First-principles data

compound; system; theory; remark; proposed-path peak energy vs. separately adsorbed products [eV]
O3* → O2* + O* on Rh(211) at a MeCp precoverage of 1.7 nm⁻²; supercell area of 1.78 nm²; RPBE//rev-vdW-DF2; "the layer rearranges into a lower form than its reference; it may split as it lands; the layer has a lower arrangement that the search missed; no saddle was found on the path"; 2.79
SiH2I–I bond-breaking step SiH2I2* → SiH2I* + I* on Si-terminated CoSi2(111) with 6.3 CH2CHCH2 nm⁻² preadsorbed; supercell area of 1.12 nm²; optB88-vdW//rev-vdW-DF2; "the same calculation in rev-vdW-DF2 missed its lab check on clean surfaces' barriers; the surface itself rearranges; the layer rearranges into a higher form than its reference, and a lower one may exist; the search may have missed a lower arrangement of the layer; a lower path may have been missed; no saddle, and the path may rise further"; 0.64